When H_{i} in hexagonal TaW2C3 (space group P-62m) is calculated with DFT (r2SCAN), the H binding energy (one added atom) is -0.02 eV, the change in cell volume induced by one extra hydrogen atom is 2.2 Å3 and the total magnetic moment of the cell with one extra H atom relative to the pristine cell is 0.00 μ_B.